DFT results

Al(C2H5)2Cl adsorbed on Al-terminated Al3Ta(110) / rev-vdW-DF2 (remark: some starts fell apart, so it may be short-lived) / internal Al-Cl bond length of the adsorbate: 2.38 Å
Al(CH₃CH(CH₂)CH₃)2Cl(ads) on aluminum/cobalt-terminated CoAl(110) / rev-vdW-DF2 (remark: some starts fell apart, so it may be short-lived) / internal Al-Cl bond length of the adsorbate: 2.38 Å
Al(acac)Cl adsorbed on Al/Sc-terminated Al3Sc(111), acac: acetylacetonate / rev-vdW-DF2 (remark: some starts fell apart, so it may be short-lived) / internal Al-Cl bond length of the adsorbate: 2.19 Å
Al(C2H5)Cl adsorbed on Al/Ni-terminated NiAl(110) / rev-vdW-DF2 / internal Al-Cl bond length of the adsorbate: 2.28 Å